According to DFT-PBEsol, cubic NaAg3ZrSe4 (space group P-43m) ((111) plane strained biaxially by +2%, remaining dimensions unchanged) has an εs of 7.7.
At the r2SCAN+D3(BJ)-ATM level, FrCsAt2 (space group P4/mmm) shows an εs of 7.1.
At the DFT-PBEsol level, orthorhombic titanium tetrafluoride (TiF4) (space group Fdd2) shows an εs of 11.5.
At the DFT-r2SCAN level, KZrO3 (space group C2/m) shows an εs of 12.5.
According to DFT-r2SCAN, cubic FrCsAgScCl6 (space group F-43m) has an εs of 8.6.
According to DFT-PBEsol, KCuH2 (space group C2/m) (+3% uniaxial strain along [001]) has an εs of 9.9.
According to DFT-PBEsol, MgCu2SiS4 (space group I-42m) (+2.25% biaxial strain in the (001) plane, other dimensions held) has an εs of 9.5.
At the DFT-PBEsol level, orthorhombic Na2SnBr4 (space group Cmmm) shows an εs of 14.0.